Simulation summary

Within the Bethe-Salpeter equation for an X-ray absorption spectrum (on r2SCAN's bands), monoclinic CNOF5 [Cm] is found to have a BSE absorption cross-section at the first N K-edge peak of 8.251 Mb.